compound, case, method, remark, segregation energy from the same sort of site in bulk TiSi2 (negative if bound) (most stable site) [eV]
Sn replacing Si at the (131) twin boundary of C54-type TiSi2, "areal solute density 1.37 atoms/nm², lattice parameters ordered a < b < c", RPBE, not checked against measurements, -0.13